DFT results

Compound	Symmetry	Theory	Result
niobium ditelluride	P63/mmc, hexagonal	r²SCAN+rVV10	E_exf 22.1 meV Å⁻²; exfoliation energy per atom 88 meV atom⁻¹; ionization potential (IP) of the isolated layer 5.19 eV
BaCa3Pt intermetallic	I4mm, tetragonal	r²SCAN+rVV10	E_exf 63.8 meV Å⁻²; exfoliation energy per atom 418 meV atom⁻¹; monolayer density of states at the Fermi level 0.35 per eV per atom; electrostatic potential step across the monolayer 0.29 eV; layer thickness z_max − z_min from atomic coordinates 5.76 Å
CoTeCl	C2/m, monoclinic	r²SCAN+rVV10	E_exf 18.6 meV Å⁻²; exfoliation energy per atom 68 meV atom⁻¹; ionization potential (IP) of the isolated layer 5.70 eV
Gd2GeBr2	P-3m1, trigonal	r²SCAN+rVV10	E_exf 13.0 meV Å⁻²; exfoliation energy per atom 39 meV atom⁻¹; ionization potential (IP) of the isolated layer 4.76 eV; electron affinity (EA) of a single layer 4.33 eV; layer thickness z_max − z_min from atomic coordinates 6.75 Å
copper titanium sulfide (Cu2TiS3)	P21/m, monoclinic	r²SCAN+rVV10	E_exf 19.9 meV Å⁻²; exfoliation energy per atom 62 meV atom⁻¹; ionization potential (IP) of the isolated layer 5.56 eV; electron affinity (EA) of a single layer 5.04 eV
YSnOS2	P4/nmm, tetragonal	r²SCAN+rVV10	E_exf 28.3 meV Å⁻²; exfoliation energy per atom 40 meV atom⁻¹; monolayer density of states at the Fermi level 0.12 per eV per atom; monolayer WF 5.20 eV; layer thickness z_max − z_min from atomic coordinates 11.27 Å
Mg2I3Cl	C2/m, monoclinic	r²SCAN+rVV10	E_exf 9.4 meV Å⁻²; exfoliation energy per atom 44 meV atom⁻¹; exfoliation energy for a more favorable stacking order 9.7 meV Å⁻²
beryllium gallium iodide (BeGaI3)	Ama2, orthorhombic	r²SCAN+rVV10	E_exf 11.1 meV Å⁻²; exfoliation energy per atom 30 meV atom⁻¹; exfoliation energy for a more favorable stacking order 12.8 meV Å⁻²
vanadium sulfide (V2S)	P4/nmm, tetragonal	r²SCAN+rVV10	E_exf 35.6 meV Å⁻²; exfoliation energy per atom 56 meV atom⁻¹; monolayer density of states at the Fermi level 0.59 per eV per atom; monolayer WF 4.45 eV; M_tot (monolayer) 0.37 μB per formula unit
KOsOCl4	C2/m, monoclinic	r²SCAN+rVV10	E_exf 14.9 meV Å⁻²; exfoliation energy per atom 57 meV atom⁻¹; ionization potential (IP) of the isolated layer 6.89 eV
As2TeSe2	R3m	r²SCAN+rVV10	E_exf 22.7 meV Å⁻²; exfoliation energy per atom 59 meV atom⁻¹; electrostatic potential step across the monolayer 0.65 eV; layer thickness z_max − z_min from atomic coordinates 6.51 Å
BiI2Cl	C2/m, monoclinic	r²SCAN+rVV10	E_exf 9.8 meV Å⁻²; exfoliation energy per atom 57 meV atom⁻¹; exfoliation energy for a more favorable stacking order 10.2 meV Å⁻²
nickel aluminum selenide (Ni2Al2Se5)	P-3m1, trigonal	r²SCAN+rVV10	E_exf 15.9 meV Å⁻²; exfoliation energy per atom 21 meV atom⁻¹; ionization potential (IP) of the isolated layer 4.30 eV; electron affinity (EA) of a single layer 3.62 eV
In2VTe4	P-3m1	r²SCAN+rVV10	E_exf 15.5 meV Å⁻²; exfoliation energy per atom 36 meV atom⁻¹; ionization potential (IP) of the isolated layer 4.50 eV
yttrium chloride	C2/m, monoclinic	r²SCAN+rVV10	E_exf 9.3 meV Å⁻²; exfoliation energy per atom 47 meV atom⁻¹; ionization potential (IP) of the isolated layer 8.74 eV; electron affinity (EA) of a single layer 3.19 eV; layer thickness z_max − z_min from atomic coordinates 2.96 Å
SrZnSbBr	R-3m, rhombohedral	r²SCAN+rVV10	E_exf 12.0 meV Å⁻²; exfoliation energy per atom 26 meV atom⁻¹; ionization potential (IP) of the isolated layer 4.75 eV; electron affinity (EA) of a single layer 4.40 eV